Calculated properties

MgLaNi₂As₂ in P3̄m1, No. 164 was studied in r²SCAN, where its unit-cell parameter a equals 4.123 Å, its c lattice constant equals 7.047 Å, its D_calc equals 6.890 g/cc and its average nearest-neighbor distance equals 2.564 Å. Within LDA+U, Fe₇Sn₇F₃₄ in C2/m, No. 12 (remark: not the ground state) is found to have a maximum site-projected spin moment of 4.249 Bohr magnetons. ZrMn6GaSi5 in P-6m2 was studied in r²SCAN, where its electronic density of states near the Fermi level (within about 0.4 eV) equals 0.439 states/eV per atom, its spin polarisation in the vicinity of the Fermi level equals -2.65 %, its Voigt–Reuss–Hill shear modulus equals 121.0 GPa, its VRH-averaged elastic modulus E equals 292.5 GPa, its C11 equals 331.8 GPa and its C12 equals 92.44 GPa. Within r²SCAN+D3(BJ), Nb₂MoVS₈ in Pmm2, No. 25 is found to have a volume per atom of 19 Å^3/atom. Within r²SCAN, Ti₄NbN₄ in I4/m, No. 87 is found to have a formation energy per atom of -1.7 eV per atom. BaCa₂Sn in Cmcm, No. 63 (under biaxial strain of +1.6% in the (001) plane, other dimensions fixed) was studied in r²SCAN+D3(BJ)-ATM+SOC, where its electronic density of states near the Fermi level (within about 0.2 eV) equals 0.323 states/eV per atom, its strain energy per atom equals 3.911 meV/atom and its mean in-plane stress (negative in compression) equals 0.912 GPa. Within PBEsol, UAgSb2 in P4/nmm is found to have a D_calc of 10.61 g/cc, an average nearest-neighbor distance of 2.976 Å, a unit-cell parameter a of 4.295 Å, a c lattice constant of 9.999 Å and an avg. NN distance at the Ag site (4 neighbors) of 2.873 Å. Al₂Ti₂O₇ in C2/m, No. 12 was studied in DD-r²SCANH, where its calculated direct gap E_g,dir equals 5.889 eV. β1-Cu3Al in Fm-3m (+1.5% biaxial strain in the (110) plane, other dimensions held) was studied in r²SCAN, where its electronic density of states near the Fermi level (within about 0.2 eV) equals 0.259 states/eV per atom, its mean magnitude of the group velocity on the Fermi surface equals 12.20 10⁵ m/s, its strain energy per atom equals 5.470 meV/atom and its mean in-plane stress (negative in compression) equals 5.025 GPa. Measurements on InSe (phase not stated) find a formation enthalpy of -118 kJ/mol (298.15 K). NaCl-type InSe was studied in SevenNet-l3i5 (machine-learned potential), where its formation energy per atom equals -0.4 eV per atom. GeCl₃ in R3̄, No. 148 (external pressure of 3 GPa) was studied in HSE06+D3, where its volume per atom equals 26 Å^3/atom. CaPtO3 in Cmcm (+2.25% shear strain between [100] and [010]) was studied in r²SCAN (remark: doubtful), where its directional harmonic mean hole mass ⟨1/m_h*⟩⁻¹ equals 2.004 m0. BaPbTi2O6 in Amm2 (+2.4% uniaxial strain along [010]) was studied in SCAN, where its strain energy per atom equals 3.978 meV/atom and its σ (uniaxial, tension positive) equals 4.840 GPa. MgZrPd₂ in I4̄m2, No. 119 was studied in EAM (force field), where its volume per atom equals 18 Å^3/atom. Within r²SCAN, Ba₂Sr₄N₃H₃ in C2/m, No. 12 (ε_biax = +0.5% in the (010) plane) is found to have a strain energy per atom of 0.250 meV/atom and a mean in-plane stress (negative in compression) of 0.386 GPa. Within PBEsol, W₃TaS₆Se₂ in P3m1, No. 156 is found to have an electronic density of states near the Fermi level (within about 0.4 eV) of 0.191 states/eV per atom. Within HSE06, Mn₃Al₂Si in Cmmm, No. 65 is found to have an electronic density of states near the Fermi level (within about 0.2 eV) of 0.429 states/eV per atom, a spin polarisation in the vicinity of the Fermi level of -38.19 % and a maximum site-projected spin moment of 3.249 Bohr magnetons. CoPd₇Si₂ in I4/mmm, No. 139 was studied in PBEsol (remark: doubtful), where its formation energy per atom equals -0.4 eV per atom. Within evGW0@r²SCAN, Cs₂NaNF₆ in Fm3̄m, No. 225 is found to have a calculated direct gap E_g,dir of 5.978 eV. NbCo₂Pt in Fm3̄m, No. 225 was studied in LAK, where its volume per atom equals 15 Å^3/atom. CuInSiTe₄ in I4̄, No. 82 was studied in PBEsol, where its C13 equals 27.04 GPa, its C33 equals 41.88 GPa, its C44 equals 25.43 GPa, its Poisson's ratio (Voigt–Reuss–Hill average) equals 0.277, its longitudinal wave velocity of the polycrystalline aggregate equals 3.089 km s⁻¹ and its isotropic aggregate V_S equals 1.714 km s⁻¹. Cs₂SnF₆ in Fm3̄m, No. 225 was studied in G0W0+BSE, where its E_b^exc of the direct-exciton ground state equals 2.927 eV, its optical gap (lowest bright exciton) equals 8.413 eV and its index of refraction n at a wavelength of 589 nm accounting for electron-hole attraction equals 1.438. Sc₂Pt₃Pd₃ in Pmmm, No. 47 was studied in TM, where its spectral reflectance at 589 nm equals 60.01 %, its real part of the complex refractive index at 589 nm equals 5.326, its k (589 nm) equals 3.641, its real part of the complex refractive index at 193 nm equals 1.133 and its k (193 nm) equals 1.982. Within HSE06, Sr2Bi2O2Se3 in C2/m (at 6 GPa) is found to have a calculated band-gap energy of 1.4 eV.